Formula  Symmetry  Case  Functional  Remark  log10 of the vacancy-to-host-atom ratio at which half of the chlorine is trapped at 100 °C  log10 of the vacancy-to-host-atom ratio at which half of the chlorine is trapped at 400 °C  log10 of the vacancy-to-host-atom ratio at which half of the chlorine is trapped at 800 °C
Ta2N  P-31m  Cl trapped at a vacancy of N, the lowest of the inequivalent N sites  r2SCAN meta-GGA  not checked against measurements; the lowest interstitial has a host atom off its site, which may take a high barrier to reach  -33.8  -18.9  -11.9
CoAl  Pm-3m, cubic  V_Al–Cl complex  RPBE on rescaled r2SCAN geometries  not checked against measurements; run without spin, though r2SCAN would give the crystal moments; the small cell strains the interstitial, raising its energy  -65.6  -36.7  -23.3